cubic CsSrCl3 (Pm-3m), (110) surface | r²SCAN+rVV10 (remark: perhaps lowered by a distortion) | specific surface energy: 0.31 J m-2
CeVO3 (Pnma) | PBEsol+DMFT at 600 K with no 4f levels on trivalent Ce, paramagnetic | DMFT-calculated electronic gap of the paramagnet: 0.8 eV | DMFT instantaneous local magnetic moment: 2.132 μB | local magnetic moment at long times in dynamical mean-field theory: 1.92 μB
Ag2BeSnTe4 (I-4, no. 82) | HSEsol | total magnetic moment per atom: 0.00 μ_B/atom
PaNiP (P63/mmc) | r²SCAN | ΔEf: -1.17 eV per atom
SrPd2Pb2 (C2/m, no. 12) | r²SCAN | total magnetic moment per atom: 0.00 μ_B/atom
platinum sesquisulfide (R-3m, no. 166) | rev-vdW-DF2 | density: 9.01 g cm⁻³ | formation energy with respect to competing phases: 49 meV/atom | N(EF): 0.24 per eV per atom
Y3CuSiS7 (P63, no. 173), (10-10)-oriented surface | r²SCAN | specific surface energy: 0.67 J m-2
(NH4)2S5 (P21/c, no. 14) | r²SCAN+rVV10 | bulk modulus B: 17 GPa
SrZr(BO3)2 (R-3, no. 148), (10-14)-oriented surface | r²SCAN | specific surface energy: 0.86 J m-2
Ru5ZnSi4 (P4/mmm) | r²SCAN | ΔEf: -0.57 eV per atom
wurtzite manganese(II) oxide | r²SCAN | ΔEf: -1.90 eV per atom [observed: MnO (Fm-3m): formation enthalpy = -90.8 kcal/mol (298 K)]
Li4Ti9O20 (I41/a, no. 88) | PBEsol+DMFT at 600 K, paramagnetic | largest unscreened (instantaneous) local moment along one axis within DMFT: 1.19 μB | largest persistent on-site moment along one axis in the paramagnetic DMFT solution: 0.00 μB